According to r²SCAN+rVV10, Cl adsorbed on clean Ge(100)-p(2×2) with tilted dimers, 9.4 atoms/nm² (surface unit cell of 1.28 nm²) (remark: a rebuilt layer, which a real surface needn't reach; from a provisional projection) has a Cl-Ge ICOHP (avg.), added Cl attached to 1 Ge of -6.42 eV and an ICOBI_avg (Cl–Ge) for added Cl with 1 Cl–Ge bonds of 0.89.